Task: estimate the r²SCAN result for CsAcHgTe3 in Cmcm.
Answer: magnetic moment 0.00 μB/atom

Q: What does r2SCAN+rVV10 give for α-BaCu2Se2?
A: The bulk modulus is 67 GPa.

Q: What does PBE give for NaGdPb in P63/mmc?
A: The formation energy is -0.28 eV/atom.

Q: What does r2SCAN+U give for NiRhF8 in P-1?
A: The formation energy is -1.61 eV/atom.

Q: What does vdW-DF-cx give for Lu2O2Se in P-3m1?
A: The formation energy is -3.15 eV/atom.

Q: What does r²SCAN give for BaCdZnBi2 in Pnma (without spin polarization)?
A: The density is 7.65 g/cm³, the cohesive energy is 2.34 eV/atom and the states at Fermi level is 0.026 per eV per atom.

Task: estimate the HSE06 result for SrAl2Te4 in I422.
Answer: calculated least direct gap 2.35 eV, density 4.61 g/cm³ and energy above competing phases 15 meV/atom

Task: estimate the PBE result for LaSc3 in P63/mmc.
Answer: density 4.09 g/cm³, energy above competing phases 67 meV/atom, cohesive energy 4.08 eV/atom and states at Fermi level 2.16 per eV per atom

Task: estimate the r2SCAN+rVV10 result for Zr4P3 in R-3m.
Answer: magnetic moment 0.00 μB/atom

Q: What does HSEsol give for RbCdSb in P-6m2?
A: The volume is 36.6 Å³/atom.

Q: What does HSE06 give for Ag(NO2)2 in C2/m?
A: The calculated least direct gap is 0.94 eV.

Q: What does PBE give for Pb2VO2F5 in P-1?
A: The formation energy is -2.41 eV/atom.

Q: What does HSE06 give for RbPaSe3 in I4/mcm?
A: The calculated least direct gap is 1.73 eV.

Q: What does r²SCAN give for Sr6ThO8 in Cmmm?
A: The density is 5.35 g/cm³, the energy above competing phases is 82 meV/atom and the cohesive energy is 5.77 eV/atom.

Q: What does r2SCAN+U give for Mn3F8 in P2?
A: The largest atomic moment is 4.14 μB, the magnetisation is 1.06 T and the lead of parallel spins over the best other order is 3 meV per magnetic atom.

Q: What does r²SCAN give for FeV2S6 in C2/m?
A: The magnetic moment is 0.00 μB/atom.